With HSE, we obtain for a (11-20) film of Rb3HCl2 (about 9 Å thick ({110} on the underlying cubic axes), with K for the outermost Rb) a calculated band-gap energy of 3.63 eV.
Calculations on the (110) surface of MgNi2Al (P4/mmm) (8.1 Å film) with HSEsol yield a calculated band-gap energy of 0.00 eV.